Computed values

formula	case	method	remark	ejection threshold energy, Hf leaving as HfClO2 [eV]
a-HfO2 with each replaced O exchanged for 2 Cl, 0.8 per nm², starting from the bare surface	recoil ejection of HfCl from the surface, kick along the outward normal to the group HfCl as a whole with ligands that it shared with its neighbours, which has 5 Hf-O and 1 Cl-Hf bonds to the surface and whose Hf lies 1.50 Å below the highest atom, 1.19 nm² cell at 0 K	r2SCAN molecular dynamics	not checked against measurements; it probably comes clear as an ion, and the cost of making it neutral is counted; it passes close to another atom; a learned potential made the glass; the threshold for a recoil of one of its atoms alone could be quite different	20.3